CH<sub>3</sub>C(C)O on the (0001) surface of ruthenium
functional: rev-vdW-DF2
d<sub>min</sub>(C–Ru), adsorbate C to surface Ru: 2.00 Å
d<sub>min</sub>(O–Ru), adsorbate O to surface Ru: 2.10 Å
longest C-C bond length in the adsorbate: 1.50 Å
intra-adsorbate C–H bond length: 1.10 Å
intra-adsorbate C–O bond length: 1.33 Å

CH<sub>3</sub>C(CH<sub>2</sub>)CH<sub>2</sub> on the Ru/Si-terminated CsCl-type RuSi(110) surface
functional: rev-vdW-DF2
d<sub>min</sub>(C–Ru), adsorbate C to surface Ru: 2.26 Å
longest C-C bond length in the adsorbate: 1.50 Å